DFT results

Within BEEF-vdW on rescaled rev-vdW-DF2 geometries, Ru/Si-terminated CsCl-type RuSi(110) slab with F in a subsurface interstitial position (F coverage of 1.4 atoms/nm², most favorable site at most 2.15 Å beneath the surface) (remark: the same calculation in rev-vdW-DF2 missed its lab check on pure metals; a host atom moved far off its site; metastable, as a structure with a displaced host atom lies lower) is found to have a fluorine incorporation energy for μ_F = E(HF) − ½ E(H2) (gas-phase references, negative if exothermic) of 4.38 eV and an energy relative to adsorbed F of 5.27 eV.
Within rev-vdW-DF2//r2SCAN+rVV10, SiMe3Cl adsorbed on α-cristobalite SiO2(101) with 4.9 NH2 per nm² (coverage 0.61 per nm², intact) (remark: not checked against measurements; the surface is metastable, as it has a lower form) is found to have an E_ads (negative for stable adsorption) of -0.41 eV.
The band of the skeletal bend at Si bonded to two C, N and O (2 modes per cell) at the reacting site after the step O-H* + SiMe2(NMe2)2 → O-SiMe2(NMe2)* + HNMe2 on hydroxylated (-111) surface of monoclinic HfO2 with 2.3 terminal OH/nm² and 2.3 bridging OH/nm² (in-plane cell area of 1.3 nm²) was studied in rev-vdW-DF2 (remark: such values missed their lab check in r2SCAN+rVV10; the product may have lower forms; less sure, as it couples to atoms that were held), where its harmonic freq. (intensity-weighted avg.) equals 355 cm⁻¹.
Within r2SCAN+rVV10, hexagonal 4H-SiC(11-20), initially bare, with O adsorbed at 22.4 per nm² (surface area of 1.07 nm² per cell) (remark: a lower structure may exist; a rebuilt layer, which a real surface needn't reach) is found to have an avg. Bader partial charge prior to modification, surface C binding 2 added O of -2.77 e and a post-modification mean Bader charge of surface C bound to 2 added O of 1.60 e.
the reaction Ni(iPr-amd)2* → Ni(iPr-amd)* + iPr-amd* on Al/Ni-terminated NiAl(110) precovered with 4.9 C2H5 per nm² (1.64 nm² cell, iPr-amd: N,N'-diisopropylacetamidinate) was studied in RPBE//rev-vdW-DF2 (remark: the barrier may be too high, as the path starts above the reactants' lowest state), where its Ea,app (from the gas-phase reactant) equals 4.70 eV.
Within HSE06, Pd on Zr's site in monoclinic ZrO2 (P21/c) (charge +1, spin 1/2, about C1 symmetry, nucleus: O with 1 Pd at 1.97 Å and 3 Zr at 2.18 to 2.32 Å, 3.97 Å from the atom with the most spin) (remark: a lower, rearranged state exists) is found to have an integrated p spin density inside the atomic PAW sphere of -0.009 electrons.
The band of the wag of H bonded to Mo and Si (one mode per cell) at the reacting site after the step SiH4 → SiH3* + H* on bare Mo(110) (1.1 nm² cell) was studied in PBEsol (remark: not checked against measurements; the product may have lower forms), where its per-cell infrared absorption intensity for light polarized normal to the surface equals 0.0 km/mol.
The point defect V_Zn in zinc-blende ZnS (net magnetization 1 μB (q = +1), 0 μB (q = 0)) was studied in DD-r2SCAN (remark: such values missed their lab check), where its energy of the effective phonon mode at charge +1, 1D configuration coordinate for the +1/0 transition equals 16 meV, its E(q = 0, Req of q = +1) − E(q = 0, Req of q = 0) equals 0.51 eV, its Huang–Rhys factor S for relaxation in charge state 0 from the geometry of charge state +1 equals 27, its energy of the effective phonon mode at charge 0, 1D configuration coordinate for the +1/0 transition equals 17 meV and its full width at half maximum of the emission band at 0 K for electron capture at charge +1 equals 0.26 eV.
ZrI2_ads + H_ads → ZrI_ads + HI_ads on the Al-terminated D023-ZrAl3(110) surface was studied in RPBE//rev-vdW-DF2 (remark: this method puts whole depositions too far uphill), where its reaction energy E_rxn, non-interacting separate adsorbates equals 1.77 eV.
Within RPBE, Ag_Al at the Σ3 (111)[1-10] STGB in CsCl-type RuAl (one solute per 0.62 nm² of boundary area) (remark: not checked against measurements) is found to have a minimum segregation energy over all sites, relative to a substitutional site in bulk RuAl (negative if bound) of -1.20 eV.
adsorbed Al(CH3)3 splitting into adsorbed Al(CH3)2 and adsorbed CH3 on the Al-terminated (110) facet of Al3Ta, precovered with 8.6 CH3O nm⁻² (in-plane cell area 1.4 nm²) was studied in harmonic transition-state theory on r2SCAN+rVV10//rev-vdW-DF2 (remark: the same calculation in rev-vdW-DF2 missed its lab check on clean surfaces' barriers; the surface itself rearranges; the layer rearranges into a higher form than its reference, and a lower one may exist; an adsorbed state may be short-lived; the layer has a lower arrangement that the search missed; the saddle has no imaginary mode on a rigid slab; getting through the layer probably has a higher barrier), where its log10 of the reverse rate constant in s⁻¹ at 300 °C, per site at unit coverages equals -3.6.
interstitial O near the interface of non-crystalline Al2O3 on β-Ga2O3(-201) (4.2 Å into the β-Ga2O3 from interface 1, bonded to 2 O at charge +2, bonded to 3 Ga at charge -2) was studied in HISS (remark: one site in one model; a metastable level in HSE06; not converged with the cell's size; the same calculation in HSE06 missed its lab check), where its charge transition level (CTL) -1/-2 with the β-Ga2O3 VBM set to zero equals 3.46 eV.
Within TASK on r2SCAN geometries, AlAs (F-43m) with C on 1.56% of the As sites (3.4×10²⁰ cm⁻³) (periodic array of neutral dopants, at the undoped r2SCAN lattice, no spin-orbit coupling) (remark: the same calculation in HSE06 missed its lab check) is found to have a hole optical effective mass of 0.549 m_0 and an unscreened plasma frequency of 0.926 eV.
A C atom (bonded to 3 H and Si; one of 2 alike) of intact adsorbed SiMe2(NMe2)2 on bare Ta(110) surface (at a coverage of 0.81/nm²) was studied in RPBE ΔSCF on r2SCAN+rVV10 geometries (remark: not checked against measurements; at best metastable, as a reacted form is lower), where its work-function-corrected C 1s BE shift (adsorbate-free surface Φ added) relative to C bonded to 3 H and Si in gas-phase Me2Si(NMe2)2 equals -0.22 eV.
Within ωB97M-V//ωB97X-D3(BJ), the gas-phase reaction Hf(MeCp)2(CH3)2 + SiF(OH)(OSiH3)2 → Hf(OSiF(OSiH3)2)(MeCp)(CH3)2 + MeCpH (second reactant: a molecular model of a silanol beside a fluoride; surface modeled: silica; MeCpH: 1-methylcyclopentadiene) is found to have a transmission coefficient κ (Eckart tunneling, highest TS, 100 °C) of 2.9, a transmission coefficient κ (Eckart tunneling, highest TS, 200 °C) of 1.9, a transmission coefficient κ (Eckart tunneling, highest TS, 300 °C) of 1.5 and a transmission coefficient κ (Eckart tunneling, highest TS, 400 °C) of 1.4.
Within r2SCAN+rVV10, TaCl5 on GaN(0001) terminated by a 3:1 mix of NH2 and NH3 on the top Ga atoms (coverage 0.95 × 10¹⁴ cm⁻², molecular state) (remark: not checked against measurements; the slab has an unscreened polarization field) is found to have an E_ads (negative for stable adsorption) of -0.70 eV.